Calculated properties

O vacancy with added F near the Si$_4$O$_5$N$_2$/Si(001) interface, z = 0.3 Å into amorphous Si$_4$O$_5$N$_2$, with z = 0 at interface 1 by HSE06 hybrid DFT (remark: one site in one model; not checked against measurements) -> binding energy (positive if bound) relative to interstitial F 4.7 Å into the amorphous Si4O5N2 (Fermi level at mid-gap of Si) 0.91 eV, binding energy (positive if bound) relative to interstitial F 4.7 Å into the amorphous Si4O5N2 (Fermi level at the CBM of Si) 0.58 eV